Computed values

When an In atom (bonded to 5 O; 2.54 Å from the defect) at interstitial H (charge +1; as a hydroxyl; nearest metals Ga at 2.3 Å, In at 2.5 Å, Ga at 2.8 Å, In at 2.9 Å and Zn at 3.0 Å) in amorphous multicomponent oxide with In, Ga and Zn cations in a mole ratio of 5:1:3 is calculated with HSE06 on r2SCAN geometries (remark: such values missed their lab check, which had only other elements; a learned potential made the glass; includes a lasting rearrangement of the glass), the quadrupole coupling constant C_Q of ¹¹⁵In is 222 MHz.
We ran HSE06 hybrid DFT on a N_O center in C-type Y₂O₃ (μ_tot(q = +1) = 0 μB, μ_tot(q = 0) = 1 μB) (remark: one charge is never the lowest (negative U); the spin is unsure; a lower electronic state was found; such values missed their lab check) and found that its reorganization energy in charge state +1, from the optimized geometry of charge state 0 is 1.96 eV and its reorganization energy in charge state 0, from the optimized geometry of charge state +1 is 4.23 eV.
We ran optB86b-vdW on r2SCAN geometries on vacancy-mediated Bi diffusion in MoP (P6̄m2, hexagonal) (P-site substitutional–vacancy pair, vacancy also on the P site) (remark: not checked against measurements) and found that its impurity–vacancy binding energy (positive if attractive) is 0.17 eV.
When vacancy-mediated Co diffusion in Au (Fm3̄m, cubic) (Au-site substitutional–vacancy pair, vacancy also on the Au site) is calculated with PBEsol on r2SCAN geometries (remark: not checked against measurements), the barrier to long-range 3D migration is 0.91 eV, the maximum saddle-point energy of the dopant-moving jumps, with the lowest dopant–vacancy pair as zero is 0.91 eV and the impurity–vacancy binding energy (positive if attractive) is 0.03 eV.
We ran r2SCAN meta-GGA on an O dangling bond (backed by one Ge) with added H near the interface of GeO2 on Ge(110) (depth in a-GeO₂ = 1.6 Å, relative to interface 1) (remark: one site in one model; shallow levels aren't counted; a lower structure may be missing) and found that its Fermi-level-independent charge state within the band gap of Ge is 0.00 e.
When a Bᵢ center in Al₂Au (Fm3̄m, cubic) (kick-out configuration with B on the Au site, in equilibrium with 1 bar B₂H₆ and 1 bar H₂, provided no compound precipitates) is calculated with PBEsol on rescaled r2SCAN geometries (remark: not checked against measurements; the lowest interstitial has a host atom off its site, which may take a high barrier to reach), the log10 of the equilibrium concentration of dissolved B in atoms per host atom at 100 °C is -27.4, the log10 of the equilibrium concentration of dissolved B in atoms per host atom at 400 °C is -12.5 and the log10 of the equilibrium concentration of dissolved B in atoms per host atom at 800 °C is -5.5.
We ran r2SCAN meta-GGA on a Si vacancy near the interface of Hf0.5Zr0.5O2/SiO2 on Si(001) (7.2 Å into the Si from interface 1, the upper (001) face of Si against SiO2, at a site bonded to 4 Si, Fermi level at the VBM of Si, against Si) (remark: one site in one model; not checked against measurements) and found that its defect formation energy in charge state -2 is 4.89 eV.
When a Ga atom (bonded to 4 O; 2.89 Å from the defect) at interstitial H (charge -1; as H on metal; nearest metals Ga at 1.6 Å, Ga at 2.0 Å, Ga at 2.9 Å, Ga at 3.0 Å and In at 3.1 Å) in amorphous ternary oxide containing indium and gallium in a mole ratio of 1 to 2 is calculated with r2SCAN meta-GGA (remark: such values missed their lab check; a learned potential made the glass; usually not the lowest form at this charge), the ⁷¹Ga quadrupole coupling constant (C_Q) is 14.1 MHz and the EFG asymmetry parameter η is 0.86.
We ran GGA-PBEsol on amorphous Ru72Si18O10 (melt-quenched) (remark: its elements have begun to separate, so it may depend on the cell's size; a learned potential made the glass) and found that its typical O–O NN distance is 2.51 angstrom, its O-to-closest-Si separation (typ.) is 1.67 angstrom, its O-to-closest-Ru separation (typ.) is 2.14 angstrom, its typical Si–Si NN distance is 3.01 angstrom, its Si-to-closest-Ru separation (typ.) is 2.36 angstrom and its typical Ru–Ru NN distance is 2.51 angstrom.
We ran r2SCAN molecular dynamics on the recoil ejection of F from the surface of initially clean Cu(111) with 6.1 F atoms added per nm² (single trajectory, topmost F bonded to 3 Cu atoms of the slab and given 4.32 eV of kinetic energy along the outward normal, 0.66 nm² supercell, T = 0 K) and found that its perpendicular kinetic energy E_⊥ of F at 8.32 fs is 3.54 eV, its perpendicular kinetic energy E_⊥ of F at 18.15 fs is 2.30 eV, its perpendicular kinetic energy E_⊥ of F at 28.29 fs is 1.50 eV, its perpendicular kinetic energy E_⊥ of F at 43.67 fs is 0.95 eV and its perpendicular kinetic energy E_⊥ of F at 62.07 fs is 0.75 eV.
We ran r2SCAN with half a core hole on an O atom (neighbours Ga at 1.92 Å (which has 5 O), Zn at 1.98 Å (5 O), Zn at 1.98 Å (4 O), Ga at 2.14 Å (4 O); 2.7 Å from the defect) at an O vacancy (charge 0; the missing O was bonded to 1 In, 1 Ga and 2 Zn; nearest metals Ga at 1.7 Å, In at 1.9 Å, Zn at 2.0 Å, Zn at 2.6 Å and Ga at 2.8 Å) in amorphous In-Ga-Zn oxide (In:Ga:Zn = 2:1:3) (1 eV broadening, energy scale calibrated to ZnO's measured peak) (remark: not checked against measurements; a learned potential made the glass; it may ionize in a larger cell) and found that its cross section at the 1st of 3 maxima in the O K-edge NEXAFS spectrum is 0.94 Mb, its peak absorption cross section at the oxygen K edge (2nd peak out of 3) is 0.91 Mb and its photoabsorption cross-section σ at the 3rd of 3 O K-edge peaks is 1.05 Mb.
We ran HSE06 hybrid DFT on N_O near the a-Al₂O₃/a-InGa₃Zn₂O₈ interface (a-InGa₃Zn₂O₈ side, 0.2 Å from interface 1, local coordination 1 Al + 1 Ga + 1 Zn) (remark: one site in one model; the glass itself may hold the carrier; a nearby site is lower; a lower state of another sort isn't counted; includes a wider rearrangement of the stack; not converged with the cell's size; an unsure charge correction; its depth differs with its charge; this method missed its lab check; includes rebonding) and found that its vertical defect level above the valence band edge of amorphous InGa₃Zn₂O₈, charge state +5 to +4 is 2.26 eV, its Franck-Condon relaxation energy in charge state +4 after the vertical transition from +5 is 1.70 eV and its offset ΔQ of the potential energy minima in the configuration coordinate diagram, +5/+4 is 6.2 amu^½ Å.